| compound | functional | remark | low-frequency dielectric constant |
|---|---|---|---|
| melt-quenched amorphous silicon-carbon-hydrogen (20 at.% Si, 35 at.% C and 45 at.% H, 2.298 g/cm3) | r²SCAN | a learned potential made the glass | 6.51 |
| amorphous Hf85Si15 oxynitride with 50% N | r²SCAN | a learned potential made the glass | 21.8 |
| melt-quenched amorphous Se0.42Ge0.3Te0.18P0.1 | r²SCAN | a learned potential made the glass | 13.2 |
| amorphous La88Si12 oxide | r²SCAN | a learned potential made the glass | 23.7 |
| melt-quenched amorphous silicon zirconium yttrium oxynitride (Zr/(Si+Zr+Y) = 0.14, Y/(Si+Zr+Y) = 0.09, N/(N+O) = 0.47) | r²SCAN | a learned potential made the glass | 9.55 |
| melt-quenched amorphous Ge0.47Se0.27Te0.2Sb0.06 | r²SCAN | a learned potential made the glass | 26.8 |
| melt-quenched amorphous silicon zirconium oxynitride (Zr/(Si+Zr) = 0.21, N/(N+O) = 0.4) | r²SCAN | a learned potential made the glass | 8.56 |
| melt-quenched amorphous zirconium lanthanum oxynitride (La/(Zr+La) = 0.15, N/(N+O) = 0.2) | r²SCAN | a learned potential made the glass | 27.4 |
| melt-quenched amorphous S0.56As0.26Ge0.18 | r²SCAN | a learned potential made the glass | 7.90 |
| amorphous (ZnO)0.722(GeO2)0.247(In2O3)0.031 | r²SCAN | a learned potential made the glass | 11.6 |
| amorphous Si50K30P11Na9 oxide | r²SCAN | a learned potential made the glass | 6.05 |
| melt-quenched amorphous Pb0.5Ba0.2Bi0.1Te0.2O1.25 | r²SCAN | a learned potential made the glass | 17.6 |
| melt-quenched amorphous silicon boron oxynitride (B/(Si+B) = 0.39, N/(N+O) = 0.3) | r²SCAN | a learned potential made the glass | 4.52 |
| amorphous Sb31S43Se26 | r²SCAN | a learned potential made the glass | 19.2 |
| melt-quenched amorphous La0.54Zr0.36Nb0.1O1.78 | r²SCAN | a learned potential made the glass | 25.6 |
| melt-quenched amorphous silicon boron aluminum oxynitride (B/(Si+B+Al) = 0.12, Al/(Si+B+Al) = 0.1, N/(N+O) = 0.2) | r²SCAN | a learned potential made the glass | 4.71 |
| amorphous Ge50Si11S39 | r²SCAN | a learned potential made the glass | 12.8 |
| melt-quenched amorphous H0.44C0.3Si0.16O0.1 (2.336 g/cm3) | r²SCAN | a learned potential made the glass | 5.62 |
| non-crystalline GaAlZnInO<sub>x</sub> (Ga:Al:Zn:In = 52:26:16:6) | r²SCAN | a learned potential made the glass | 10.2 |
| melt-quenched amorphous boron aluminum yttrium oxynitride (Al/(B+Al+Y) = 0.3, Y/(B+Al+Y) = 0.08, N/(N+O) = 0.25) | r²SCAN | a learned potential made the glass | 6.54 |
| melt-quenched amorphous Si-N (42 at.% N, balance Si, 2.828 g/cm3) | r²SCAN | a learned potential made the glass | 13.6 |
| melt-quenched amorphous Si0.53Y0.25Al0.22O1.77 | r²SCAN | a learned potential made the glass | 8.53 |
| melt-quenched amorphous Zr0.5Ti0.33W0.17O2.17 | r²SCAN | a learned potential made the glass | 24.0 |
| melt-quenched amorphous S0.5Ge0.36Se0.14 | r²SCAN | a learned potential made the glass | 8.04 |